Simulation summary

With r2SCAN+U, we obtain for Mn2(SO4)3 (R-3) a net magnetic moment μ of 0.00 μB/atom. With r2SCAN, we obtain for CrP$_{2}$F (Cmcm, #63) a maximum spin moment within an atomic sphere of 3.12 μB and an energy of the lowest competing magnetic order relative to the lowest altermagnetic order of -94 meV per magnetic atom. With r2SCAN+rVV10, we obtain for AgPuH$_{2}$Cl$_{8}$ (P-1, #2) a m$_{e}$* of 12.00 m0. With r2SCAN, we obtain for Pt$_{7}$GaGe$_{2}$Bi$_{2}$ (I4/mmm, #139) a distance between the nearest platinum and germanium atoms of 2.43 angstrom, a distance between the nearest platinum and gallium atoms of 2.77 angstrom and a distance between the nearest platinum and bismuth atoms of 2.81 angstrom. With r2SCAN+rVV10, we obtain for triclinic C₁₂H₈AgN₃O₃S (P-1) a B$_{0}$ of 17 GPa. With r2SCAN, we obtain for Sc2TaWC4 (P2/m) a B$_{0}$ of 258 GPa. With r2SCAN, we obtain for Pd$_{2}$Pt$_{5}$Zn (I4/mmm, #139) (remark: metallic, and in good metals electrons carry most of the heat) a Pugh's ductility index (B/G) of 3.20, a v$_{l}$ of 4.33 km/s, a shear-wave speed c$_{s}$ of 2.04 km/s, an average sound velocity of 2.29 km/s, a Debye characteristic temperature of 277 K and a minimum lattice contribution to the thermal conductivity of 0.77 W m-1 K-1. Calculations on Rh$_{2}$CrGe (Fm-3m, #225) with r2SCAN yield a mean Bader atomic volume of rhodium of 16.1 Å^3, a mean Bader atomic volume of chromium of 9.8 Å^3 and a mean Bader atomic volume of germanium of 13.0 Å^3.